Simulation summary

PBEsol predicts that Si-alloyed polar Pca2₁ ZrO$_{2}$ with Si on 6.25% of cation sites (ε$_{xx}$ = ε$_{yy}$ = -1% referred to the polar phase's (111) plane, this phase's own lowest-energy orientation, one SQS realization, Zr$_{30}$Si$_{2}$O$_{64}$) (remark: not checked against measurements) has an energy relative to the polar Pca21 film of 0.0 meV per formula unit.